According to optB88-vdW, Na₂Lu₂S₃O (#5) (remark: doubtful: it includes the strain energy of another functional's geometry) has a ΔH_mix relative to NaLuO₂ (I41/amd) and NaLuS₂ (I41/amd) of 124.4 meV/atom.